Calculated properties

Co2PtGa3 in P4/mmm was studied in WC, where its density of states within about 0.4 eV of the Fermi energy equals 0.422 states/eV per atom.